Computed values

Q: What does r²SCAN on r²SCAN+rVV10 geometries give for a surface Al atom (bonded to H and 3 N; 0.1 Å below the adsorbate-free surface's top heavy atom) beside intact adsorbed SiH2I2 on bare AlN (10$\bar{1}$0) substrate (coverage 1.08 per nm²) (remark: at best metastable, as a reacted form is lower)?
A: The Al Bader charge (ground state) is 2.38 e and the final-state partial charge on Al from Bader analysis, including the charge of the core hole is 2.58 e.

Task: estimate the rev-vdW-DF2 result for Rh(CH$_{2}$CHCH$_{2}$)(CH$_{2}$CHCH)(a) → Rh(CH$_{2}$CHCH$_{2}$)(a) + CH$_{2}$CHCH(a) on the rhodium (100) surface.
Answer: d$_{TS}$(Rh-C), breaking bond 2.51 angstrom, imaginary frequency of the transition state (magnitude, rigid slab) 128 cm⁻¹, Bader charge on the adsorbate in the transition state (net) -0.33 e and ZPVE correction to the forward barrier height 0.03 eV